According to HSE06 ΔSCF on r2SCAN+rVV10 geometries, a Co atom (bonded to 5 C and Co; one of 2 alike) of gaseous dicobalt hexacarbonyl tert-butylacetylene (CCTBA) (isolated molecule) (remark: its calibration, in a metal, may not carry over; less sure for a transition metal in a compound) has a Co 2p3/2 XPS binding energy on the vacuum scale with single-line experimental calibration of 786.63 eV.
At the r2SCAN+rVV10 level, the reaction In(CH3)3(g) + NH2* → NH(In(CH3)2)* + CH4(g) (exchange with a surface group; the two bonds swap partners) at a surface In atom on (0001) surface of InN, hydrogen-terminated away from the reaction site (θ_H = 0.75 ML, neighbouring In site occupied by H, cell area 1.30 nm²) (remark: the surface rearranged as it relaxed) shows an In–N distance for the bond formed in the reaction, in the product of 2.20 Å.
At the r²SCAN level, As on Si's site next to interstitial H in 4H-SiC (space group P63mc) (4H polytype, charge 0, Cs symmetry, local vibrational mode: the 3rd highest of 3) shows a mode kinetic energy fraction on the defect H of 0.93 and a tilt of the defect H atom's oscillation direction away from the c-axis of 89 degrees.
According to ωB97M-V/SMD//B3LYP-D4 with 12 explicit outer waters, the formation of the [Hf(H3SiO4)(OH)4(H2O)]⁻ anion by H⁺ release from aqueous [Hf(H3SiO4)(OH)3(H2O)2] (ligand, in any protonation state: silicate) (remark: this method missed its lab check; the method's mean absolute error on like measurements is 1.6 log units) has a pK_a at 25 °C of 5.2 and a standard Gibbs free energy of reaction at 25 °C of 29.9 kJ/mol.
At the optB88-vdW on rev-vdW-DF2 geometries level, an ordered monolayer of the amine C18H39N (R-NH2 → RNH2*, R = octadecyl) on pristine anatase TiO2(101) (coverage 5.17 molecules nm⁻², 2 per surface cell) (remark: this kind of calculation missed its lab check; such changes were mostly too negative) shows a change in work function after coating, taken as the vacuum-level step with band bending neglected of -2.90 eV.
According to r2SCAN on HSE06 geometries, the N(O)–As(Si) pair in low quartz (silica) (charge -1, spin 1/2, about C1 symmetry, nucleus: O with 1 Si at 1.61 Å and 1 As at 1.80 Å, 1.8 Å from the atom with the most spin) (remark: this charge is never the stable one) has a nuclear quadrupole coupling constant of ¹⁷O of -7.00 MHz and a Voronoi spin population of the atom of 0.029 electrons.
According to r2SCAN-D4/SMD//B3LYP-D4, the aqueous cleavage of the Ga-N bond of Ga(OH)2(H2O)-NHGa(OH)2(H2O) (a cluster model of GaN) by water (helped by NH3) (3 further explicit waters, etchant at 1 mol/L, hydrolysis) (remark: this method missed its lab check; the change with temperature is unreliable; the metal has fewer neighbors than in many solids, so may react far more easily than its film; the metal may hold too few waters; ωB97M-V's barriers on metals are below measured ones; forms with a further bridge, which can be much lower, were left out) has a log10 of the reaction rate per bond in 1/s from the Eyring equation at 80 °C with 1 M etchant of 4.1.
According to r²SCAN, the Sn(Hf)–Al(Hf) pair in baddeleyite-type hafnium oxide (charge state -3) has an atoms-in-molecules (AIM) charge of one oxygen atom 3.1 Å from the defect's center of -1.41 e, an O Bader charge (mean of 3 atoms, 3.2 Å from defect centre) of -1.31 e, an atoms-in-molecules (AIM) charge of one oxygen atom 3.3 Å from the defect's center of -1.29 e, an atoms-in-molecules (AIM) charge of one oxygen atom 3.4 Å from the defect's center of -1.43 e, an atoms-in-molecules (AIM) charge of one oxygen atom 3.8 Å from the defect's center of -1.42 e and an atoms-in-molecules (AIM) charge of one oxygen atom 4.1 Å from the defect's center of -1.33 e.
At the GGA-PBEsol level, the band of the N-C stretch of CH2 bonded to C and N (mixed with the N-C stretch of CH3 bonded to N; skeletal bend at Hf bonded to Ge and three N; one mode per cell) at the reacting site after the step Ge-H* + Hf(NEtMe)4 → Ge-Hf(NEtMe)3* + HNEtMe on (2×1)-reconstructed Ge(100) surface with each dimer atom capped by a single H (computational cell 1.3 nm² in area) (remark: the product may have lower forms) shows a band position (harmonic approximation) of 1166 1/cm.
According to ωB97M-V//ωB97X-D3(BJ), SiH2BrI⁻(g) → SiH2Br⁻(g) + I(g) (remark: not checked against measurements) has an E_diss at 0 K of 1.94 eV.
According to r2SCAN+rVV10//rev-vdW-DF2, CCHCHCO(ads) → CCCHCO(ads) + H(ads) on the Mo(110) surface (remark: the same calculation in rev-vdW-DF2 missed its lab check) has a transition-state energy relative to the adsorbed reactant of 1.12 eV.
At the DLPNO-CCSD(T)/CBS//B3LYP-D4 plus ωB97M-V/SMD solvation level, CH3COOH + Si(OH)3(OSiH3) → Si(OH)3(OC(O)(CH3)) + SiH3(OH) in water (solutes in molecular (undissociated) form, 1 M in pure water, implicit solvation only) (remark: checked against only a few measurements) shows a Gibbs free energy change for the reaction at 25 °C of 29.7 kJ/mol.
At the RPBE//rev-vdW-DF2 level, Ni(CO)2 adsorbed on Si-terminated NiSi2(111) (remark: the same calculation in rev-vdW-DF2 missed its lab check) shows an energy of formation from Ni(s), CH4(g), H2O(g) and H2(g) of 3.41 eV.
At the PBE0-D3(BJ)//ωB97X-D3(BJ) level, gaseous FeCl2(CO)4⁺ (doublet, cation of: tetracarbonyldichloroiron) shows a relative electronic energy of the quartet state (doublet = 0) of 0.26 eV and an electronic energy of the sextet relative to the doublet of 0.40 eV.
At the one-shot HSE06 on r2SCAN+rVV10 orbitals and geometries level, an unsupported 6-cation-layer (011) slab cleaved from ferroelectric o-Hf0.5Zr0.5O2 (Pca21) (polar axis: c, ordering: alternate Hf/Zr planes, supercell: 1×2, O²⁻ transferred from negative to positive face: 1 per 75 Å²) (remark: not checked against measurements; the k-mesh can miss a band edge) shows an ionisation potential at the positive polar surface of 6.96 eV, a VBM depth below the vacuum level of the negative polar face of 6.67 eV, an electron affinity of the positive polar surface of 1.87 eV, an electron affinity of the negative polar surface of 1.58 eV and a computed electronic band gap (counting any surface states) of 5.1 eV.
According to rev-vdW-DF2, surface-bound Mo(HCl)(NH)Cl2 on (001)-oriented, Mo/N-terminated beta-phase Mo2N (remark: some starts fell apart, so it may be short-lived) has a nearest surface N distance from adsorbate Mo of 2.00 Å, a shortest bond from adsorbate Mo to surface Mo of 2.62 Å, a nearest surface Mo distance from adsorbate Cl of 2.49 Å, a nearest surface Mo distance from adsorbate N of 2.13 Å, a longest Mo–Cl bond in the adsorbed species of 2.75 Å and an intramolecular Cl–H bond length of the adsorbed species of 1.30 Å.